When an O atom (in C9H22O4V; bonded to C and V; one of 3 alike) of the adsorbed product of the step O-H* + VO(OiPr)3 → O-V(OH)(OiPr)3* on α-cristobalite SiO2(101) with 4.9 single silanols per nm² (coverage 0.61 per nm²) is calculated with HSE06 ΔSCF on r²SCAN+rVV10 geometries (remark: its lab check passed, but had no case like this; the product may have lower forms), the BE(O 1s) relative to E_vac of the surface prior to adsorption (single-line experimental calibration) is 537.27 eV and the oxygen 1s core-electron binding energy shift (ΔCEBE) from the same level in the substrate is -0.68 eV.

We ran HSE06 ΔSCF on r²SCAN+rVV10 geometries on a surface O atom (bonded to 2 Hf, and to Ga of the adsorbate; 0.7 Å below the adsorbate-free surface's top heavy atom) beside the adsorbed product of the step O-H* + O-Ga(OH)2* → (O)2Ga(OH)* + H2O (earlier: GaMe3 binds at O-H and loses Me as CH4, then H2O replaces the grafted group's Me with OH, releasing CH4 (twice)) on hydroxylated monoclinic HfO₂ (-111) facet with 2.3 terminal OH and 2.3 μ-OH groups per nm² (at a coverage of 0.76/nm²) (remark: its lab check passed, but had no case like this; the product may have lower forms) and found that its BE(O 1s) relative to E_vac of the surface prior to adsorption (single-line experimental calibration) is 535.20 eV and its oxygen 1s core-electron binding energy shift (ΔCEBE) from the same level in the substrate is 0.00 eV.